DFT results

| formula | space group | case | method | result |
|---|---|---|---|---|
| BaSrTi2O6 | P4mm, no. 99 | - | PBEsol | cell volume per atom 12.2 Å^3/atom |
| SmFe2C2 | I4/mmm, no. 139 | - | AM05+U | magnetic moment 1.03 μB per atom |
| C8H7BrO2Ru | P-1, no. 2 | at 2 GPa | HSE06+D3(BJ) | computed E_gap 3.80 eV |
| MoGa | I41/amd, no. 141 | - | PBEsol | N(E) within ~0.2 eV of EF 0.618 states/eV per atom |
| CdPb2Sn3Te5Se | Cm | - | PBEsol | cell volume per atom 30.4 Å^3/atom |
| Mn6Fe3Co2Ni | Cm, no. 8 | - | r²SCAN | a 8.902 Å; b-axis length 7.304 Å; c-axis length 8.533 Å; calculated density 9.191 g cm⁻³; average nearest-neighbor distance 2.380 Å; angle β between the conventional lattice vectors a and c 118.6 degrees |
| Ru2PtNiAl4 | P4mm, no. 99 | - | LDA | cell volume per atom 12.9 Å^3/atom |
| BiCrF6 | R-3, no. 148 | - | PBEsol | ΔHf -2.56 eV per atom |
| C3H8ClNO4 | P21/c, no. 14 | at 1 GPa | LDA | conduction-band effective mass 1.35 m_e |
| Tl2Al2Se3Te | Pm, no. 6 | - | rev-vdW-DF2 | ΔHf -0.44 eV per atom |
| PuRh3 | Pm-3m, no. 221 | ε_biax = +3.6% in the (111) plane | PET-OMat-S (machine-learned potential) | strain-induced change in total energy 35.33 meV/atom; average in-plane normal stress (+ tensile, − compressive) 9.046 GPa |
| Ga4Te2SeS | R3m | - | HSE06+D3(BJ) | ΔHf -0.52 eV per atom |
| Ca2MgCu4Ga3 | P-4m2, no. 115 | - | PET-OMat-S (machine-learned potential) | ΔHf -0.27 eV per atom |
| RhAsS | Pmn21 | - | HSE06 | computed direct gap Eg,dir 1.829 eV; optical transition energy (median) 4.071 eV |
| ordered Ti0.5Zr0.5Al2 | F-43m, no. 216 | - | PBEsol+DMFT | maximum long-time d-shell magnetic moment in the paramagnetic phase 0.153 Bohr magnetons; maximum equal-time d-shell moment 1.631 Bohr magnetons; effective mass enhancement 1.113 |
| WPd8 | I4/mmm, no. 139 | - | MACE-MPA-0 (machine-learned potential) | B0 181 GPa |
| Ru2MoNiAl4 | P4mm, no. 99 | - | r²SCAN | computed E_gap 0.00 eV |
| Au2Ga2S3Te | C2 | - | PBEsol+D3(BJ) | conduction-band effective mass 0.21 m_e |
| ZrVW | Imma, no. 74 | - | r²SCAN | ΔHf -0.08 eV per atom |
| ordered Mg0.5Cd0.5Se | I-42d, no. 122 | - | HSE06 | computed direct gap Eg,dir 2.554 eV; Voigt–Reuss–Hill shear modulus 16.91 GPa; polycrystalline Young's modulus (Hill) 45.58 GPa; stiffness matrix element C11 62.35 GPa; stiffness matrix element C12 43.37 GPa; stiffness matrix element C13 43.31 GPa |
| RuAu5 | C2/m, no. 12 | - | BLYP | computed E_gap 0.00 eV |
| Fe4Co6NiPd5 | P-1 | - | vdW-DF2 | N(E) within ~0.4 eV of EF 1.035 states/eV per atom; near-EF spin polarization -69.26 %; max. atomic spin moment ms 2.708 Bohr magnetons |
| IrAgCuAl5 | P3m1, no. 156 | - | HSE06 | computed E_gap 0.00 eV |
| Fe5Si | P4/mmm | - | LDA | N(E) within ~0.2 eV of EF 0.919 states/eV per atom; near-EF spin polarization -30.34 %; max. atomic spin moment ms 2.474 Bohr magnetons |